Simulation summary

collapsed tetragonal As<sub>2</sub>CaFe<sub>2</sub>, (101) surface, film thickness 3.7 Å by PBEsol (remark: doubtful) => electron affinity 4.51 eV
tetragonal ordered Sc<sub>0.5</sub>In<sub>0.5</sub>N (space group P4/mmm), (110) surface, film thickness 11.5 Å by HSE06 (remark: doubtful: the step to a band edge, which was taken from another method's bands, may not hold here) => ionization potential (IP) 4.23 eV
rhombohedral STe<sub>2</sub>Zr<sub>3</sub> (space group R32), (10-10) surface, film thickness 7.4 Å by PBEsol (remark: doubtful: it includes the strain energy of another functional's geometry) => γ<sub>surf</sub> 1.20 J m⁻²
rhombohedral ordered Ga<sub>0.5</sub>Al<sub>0.5</sub> (space group R-3m) by PET-OMat-S (machine-learned potential) => formation energy 0.04 eV atom⁻¹
hcp La, (10-10) surface, film thickness 9.5 Å by PBE => mean density of states in a window of roughly ±0.2 eV centred on E<sub>F</sub> 1.879 states/eV per atom
D022 Al<sub>3</sub>Ti, (100) surface, film thickness 5.7 Å by PBEsol => mean density of states in a window of roughly ±0.2 eV centred on E<sub>F</sub> 0.882 states/eV per atom
cubic CuNi<sub>2</sub>Zn (space group Fm-3m), (110) surface, film thickness 6.0 Å by PBEsol => vacuum work function 4.96 eV
monoclinic ordered Si<sub>1.5</sub>Ge<sub>0.5</sub>C (space group C2), germanium-site arsenic (AsGe), dopant: As, 16.7% by r2SCAN => calculated max. energy gap near E<sub>F</sub> 0.533 eV, calculated E<sub>gap</sub> (HOMO-LUMO) 0.000 eV
LiH2N (space group C2), S substituting for N, 1 in 8 by r2SCAN => total spin moment m<sub>s</sub> of the cell 1 μB, largest atomic spin magnetic moment 0.271 μB
CdSbSe3, neutral Se vacancy in a sheet, 30-atom cell by LDA (remark: doubtful) => electron affinity 4.95 eV
monoclinic F<sub>2</sub>H<sub>4</sub>N<sub>2</sub>Sn (space group C2/m), two-dimensional structure, 1-layer-thick film by rev-vdW-DF2 => formation energy -0.97 eV atom⁻¹
rhombohedral ordered In<sub>0.5</sub>Ga<sub>0.5</sub>Se (space group R3m), two-dimensional structure, 3-layer-thick film by HSE06@PBE => calculated minimum direct energy gap 1.396 eV
monoclinic ordered Sc<sub>0.6</sub>In<sub>0.4</sub>N (space group C2/m), (100) surface, film thickness 4.6 Å by PBEsol => vacuum work function 5.05 eV
SnSiO4 (space group I-4), (100) surface, 10.5 Å film by RPBE => calculated band gap E<sub>g</sub> 2.71 eV
orthorhombic GeNiTi (space group Pnma), (001) surface, film thickness 10.5 Å by r2SCAN => vacuum work function 3.91 eV
monoclinic CdMnO<sub>7</sub>V<sub>2</sub> (space group C2) by HSE06 (remark: not the ground state; doubtful: it includes the strain energy of another functional's geometry) => Mn<sub>2</sub>V<sub>2</sub>O<sub>7</sub>–Cd<sub>2</sub>V<sub>2</sub>O<sub>7</sub> mixing energy (C2/m endmembers as reference) 16.47 meV per atom